Computed values

orthorhombic-I HfO2, (001) slab, O termination above O and Hf; r2SCAN; surface energy: 1.9 J/m2
NiGa5 intermetallic (I4/mcm, no. 140), (101) slab, a half layer of Ga termination above Ga; r2SCAN; surface energy: 0.9 J/m2
lanthanum rhodium zinc silicide LaRh2ZnSi (P4/nmm, no. 129), (101) slab, a half layer of La termination above RhZn; r2SCAN; surface energy: 1.5 J/m2
samarium ruthenium germanide SmRu2Ge2 (I4/mmm, no. 139), (101) slab, a half layer of Sm termination above Ru; r2SCAN; surface energy: 2.1 J/m2
Ni2VSn intermetallic (C2/m, no. 12), (100) slab, a half layer of Sn termination above Ni; r2SCAN; surface energy: 1.6 J/m2
antiperovskite SrPt3P, (100) slab, a half layer of SrPtP termination above 2 Pt; r2SCAN; surface energy: 1.0 J/m2
thorium chromium germanide ThCr2Ge2 (I4/mmm, no. 139), (101) slab, a half layer of Th termination above Cr; r2SCAN; surface energy: 1.8 J/m2
rubidium tungsten bromide Rb2WBr6 (C2/m, no. 12), (20-1) slab, RbBr3 termination above W; r²SCAN+U+rVV10; surface energy: 0.2 J/m2
titanium germanide Ti2Ge (P-62m, no. 189), (10-10) slab, Ti termination above Ge, Ti and Ti2Ge; r2SCAN; surface energy: 2.3 J/m2
beta-SrCN2 (R-3m), (11-20) surface, ending in SrCN2 over SrCN2; r2SCAN; surface energy: 0.7 J/m2
palladium germanide Pd21Ge8 (I41/a, no. 88), (110) slab, Pd termination above Ge; r2SCAN; surface energy: 1.5 J/m2
calcium ruthenium oxide Ca2Ru3O8 (C2/m, no. 12), (100) slab, Ca termination above 2 O; r2SCAN; surface energy: 1.1 J/m2
lanthanum palladium arsenide LaPdAs (P63/mmc, no. 194), (10-10) slab, a half layer of La termination above PdAs; r2SCAN; surface energy: 1.4 J/m2
platinum sulfide PtS (P42/mmc, no. 131), (101) slab, S termination above 2 Pt; r2SCAN; surface energy: 0.9 J/m2
barium lanthanum copper sulfide BaLaCuS3 (Pnma, no. 62), (100) slab, a half layer of Cu termination above S, Ba, S, S, La, La, S, S, Ba, S and 2 Cu; r2SCAN; surface energy: 0.6 J/m2
DySBr (Pmmn, no. 59), (001) slab, Br termination above Dy; r²SCAN+rVV10; surface energy: 0.1 J/m2
Y8CuAl3 intermetallic (P63mc, no. 186), (10-10) slab, a half layer of Y termination above Y; r2SCAN; surface energy: 1.2 J/m2
monoclinic MnSO3·3H2O, (001) slab, a half layer of H termination above a half layer of H and O; r²SCAN+U+rVV10; surface energy: 0.4 J/m2
Ca3InP3 (Pnma), (001) surface, ending in Ca over Ca and P; r2SCAN; surface energy: 0.7 J/m2
YNiBC (P4/nmm), (001) surface, ending in YC over B; r2SCAN; surface energy: 1.4 J/m2
rubidium beryllium fluoride Rb2BeF4 (Pnma, no. 62), (001) slab, Rb termination above 2 F; r2SCAN; surface energy: 0.3 J/m2
MgSe2O5 (Pbcn), (010) surface, ending in Mg over 3 O, 2 Se, 2 O, 2 O, 2 Se, 3 O, Mg and Mg; r2SCAN; surface energy: 0.6 J/m2
LiNO3·3H2O (Cmcm, no. 63), (110) slab, H termination above OH; r²SCAN+rVV10; surface energy: 0.2 J/m2
mercury zinc sulfide Hg2ZnS3 (Cmc21, no. 36), (100) slab, HgS termination above ZnS; r2SCAN; surface energy: 0.2 J/m2